Compound; Symmetry; Method; Result
C10H12N4O2SZn; P-1; r2SCAN+rVV10; "hole eff. mass (6° from a) 6.0 m_0; hole mass 12° off the ab-plane normal 17 m_0; m_h* (16° from b) 43 m_0"
VCr2Mn; F-43m; r2SCAN; volume per atom 13 A^3/atom